crystal	space group	method	result
LiVNi$_{4}$Ga$_{4}$	R$\bar{3}$m	DFT (r2SCAN)	density 7.79 g/cm³; cohesive energy 3.97 eV/atom; states at Fermi level 0.33 per eV per atom
Na$_{2}$B$_{3}$O	I4/mmm	r2SCAN+rVV10	energy of formation -0.87 eV per atom
PbHfO4	I41/a	HSE06+D3	calculated least direct gap 3.19 eV; density 10.68 g/cm³; energy above competing phases 45 meV/atom
LaNi2SbO6	P63/m	r2SCAN+rVV10	energy of formation -2.04 eV per atom